Simulation summary

With HSE06, we obtain for the (0001) surface of MnInGaF6 (space group P312, trigonal) (terminated by half a layer of In over 3 F, from the bulk band edges) an IP of 6.4 eV.

Calculations on the (100) surface of Mn3Sn2 (space group Pnma, orthorhombic) (terminated by 2 Mn over MnSn) with r2SCAN yield an outward relaxation of surface Mn atoms relative to the slab center of -0.20 Å.